Computed values

Formula & Symmetry & Case & Method & Remark & Result \\
\hline
wurtzite-type AlN doped with calcium on 8.33% of the cation sites and oxygen on 8.33% of the anion sites & - & fully relaxed, single Al44Ca4N44O4 SQS & r2SCAN+rVV10 & - & crystal volume per cation-sublattice site 21.58 Å³; ratio of the c to the a lattice parameter 1.584; average internal cell parameter u, in units of c 0.3853 \\
single Pt adatom on Si(111), with one CH3 on each top Si atom & - & any adsorbate–surface reaction included & HSE06+D3(BJ)//r2SCAN+rVV10 & the same calculation in r2SCAN+rVV10 missed its lab check; includes a reaction with the surface & E_bind vs. free atom (> 0 if bound) 3.74 eV \\
4H-silicon carbide & - & As replacing Si (As_{Si}), 4H structure, k site of the Si sublattice, defect charge +1, 1e20 defects per cm³, phonon-carrier scattering excluded & PBEsol (partly with r2SCAN force constants) + T-matrix and Boltzmann transport & the same calculation in r2SCAN missed its lab check on dopants that give free carriers; the defect's scattering is probably a little low & ⟨τ_ph-def⁻¹⟩ at 2 THz 0.27 ns⁻¹; ⟨τ_ph-def⁻¹⟩ at 3 THz 1.7 ns⁻¹; ⟨τ_ph-def⁻¹⟩ at 4 THz 7.7 ns⁻¹; ⟨τ_ph-def⁻¹⟩ at 6 THz 140 ns⁻¹; ⟨τ_ph-def⁻¹⟩ at 8 THz 91 ns⁻¹; ⟨τ_ph-def⁻¹⟩ at 12 THz 48 ns⁻¹ \\
vacuum-separated HfO2 (001) slab containing 4 cation planes and constructed from the tetragonal structure (space group P42/nmc) & - & indices referred to a 3.6 × 3.6 × 5.2 Å cell, in-plane lattice parameters optimized, as-cut areas used, clean surfaces & HSE06 on r2SCAN+rVV10 geometries & not checked against measurements; the film left that phase as it relaxed, and what it became depends on the search & surface excess energy per unit area relative to the parent crystal, averaged over both sides 0.768 J/m^2; total energy relative to the bulk m-phase (P21/c) 459.4 meV per cation; absolute vacuum-level difference between the two surfaces 0.00 eV \\
gaseous [B(OSiMe3)3]2 & - & - & PBE0-D3(BJ) & - & d(B-O), centre to ligand 1.363 Å; IAO partial charge of the central B atom 0.66 e; Bader charge of the central B atom 2.40 e; separation of the two central atoms 4.679 Å \\
Ru(CH2CHCH2)2(cod) adsorbed on Ru(0001) & - & cod: 1,5-cyclooctadiene & optB88-vdW//rev-vdW-DF2 & the same calculation in rev-vdW-DF2 missed its lab check on binding energies & free energy of adsorption with harmonic vibrational contributions at 200 °C and 10 Pa -0.20 eV; free energy of adsorption with harmonic vibrational contributions at 300 °C and 10 Pa 0.08 eV; free energy of adsorption with harmonic vibrational contributions at 400 °C and 10 Pa 0.35 eV \\
isolated system of one neutral gallium atom and one neutral iridium atom & - & most stable electronic state found, E = 0 for the dissociated atoms & scalar-relativistic MP2 & not checked against measurements; lacks spin-orbit coupling, which matters here & pair interaction energy at an interatomic distance of 1.6 Å 7.083 eV; pair interaction energy at an interatomic distance of 1.8 Å -0.074 eV; pair interaction energy at an interatomic distance of 2 Å -2.784 eV \\
Mo (molybdenum) & Im-3m & atomic fluorine adsorbed on the (110) surface, F bound to 2 terrace Mo midway between steps, F–F spacing 8.1 Å parallel to the steps, which run along [1-11] between 11.5 Å terraces on non-reconstructed vicinal (5 4 -1) & RPBE on rescaled PBEsol geometries & not checked against measurements & E − E(most stable terrace site) 0.00 eV \\